Calculated properties

We ran DFT (r2SCAN) on tetragonal Ag3Au4Sn (space group I4/mmm) and found that its C11 is 140 GPa, its C12 is 88.4 GPa, its C13 is 113 GPa, its C33 is 135 GPa, its C44 is 41.0 GPa and its C66 is 5.3 GPa.